Simulation summary

r2SCAN+rVV10 gives the (100) surface of K2CuBi (space group Cmcm) a surface energy σ of 0.28 J/m².

r2SCAN+rVV10 predicts that a (001) slab of Bi5SrO9 (space group P1, #1) has a surface energy σ of 0.19 J/m².

r2SCAN+rVV10 gives the (311) surface of SnPo (space group Fm-3m) a surface energy σ of 0.41 J/m².

r2SCAN+rVV10 gives a (0001) slab of HfS2 (hafnium disulfide) (space group P63/mmc, #194) a surface energy σ of 0.15 J/m².

r2SCAN predicts that a (120) slab of CdNa4OF4 (space group P42/m, #84) has a surface energy σ of 0.38 J/m².

r2SCAN gives a (211) slab of HfTh2O6 (space group Pbcn, #60) a surface energy σ of 1.19 J/m².

r2SCAN+rVV10 gives a (110) slab of In2Tl2Se3 (space group P21/c, #14) a surface energy σ of 0.45 J/m².

r2SCAN+U predicts that a (101) slab of FeCuTmBaO5 (space group P4mm, #99) has a surface energy σ of 1.08 J/m².

r2SCAN+rVV10 gives a (210) slab of VTe2 (vanadium ditelluride) (space group Pnnm, #58) (remark: may be polar) a surface energy σ of 0.81 J/m².

r2SCAN gives a (001) slab of Ta3BC2 (space group I41/amd, #141) a surface energy σ of 1.57 J/m².

r2SCAN gives a (0001) slab of Zr2MgYSrN5 (space group R3m, #160) (remark: may be polar) a surface energy σ of 1.66 J/m².

r2SCAN+rVV10 gives a (10-10) slab of AgMoSbS (space group P63mc, #186) a surface energy σ of 1.06 J/m².

r2SCAN predicts that a (101) slab of Al2CuAgS4 (space group I-4, #82) has a surface energy σ of 0.54 J/m².

r2SCAN+rVV10 predicts that a (10-1) slab of CdNa4O3 (space group Cc, #9) (remark: may be polar) has a surface energy σ of 0.75 J/m².

r2SCAN+rVV10 gives a (10-11) slab of Th3La2 (space group R-3m, #166) a surface energy σ of 1.16 J/m².

r2SCAN predicts that the (120) surface of Mn2C (space group Pnnm) has a surface energy σ of 2.08 J/m².